rock-salt YN (space group Fm-3m), Pb substituting for Y, 1 in 16 by MS-B86bl (remark: doubtful) → total spin magnetic moment of the cell 0.472 μB, largest on-site spin moment 0.096 μB